DFT results

With DFT (r2SCAN), we obtain for interstitial carbon near the 4H-SiC(11-20)/SiO2 interface (6.3 Å into the 4H-SiC from interface 2, bonded to 1 C + 2 Si at charge +2, bonded to 1 C + 3 Si at charge -2) (remark: one site in one model; the same calculation in HSE06 missed its lab check) an ε(+2/+1) − E_VBM, 4H-SiC of 0.58 eV, an ε(+1/0) − E_VBM, 4H-SiC of 1.19 eV, an ε(0/-1) − E_VBM, 4H-SiC of 2.04 eV and an ε(-1/-2) − E_VBM, 4H-SiC of 2.38 eV.